Crystal; Symmetry; System; Method; Sulfur adsorption energy calculated with the RPBE functional [eV]
Ag3Po2; Immm; (001) surface; RPBE; 0.51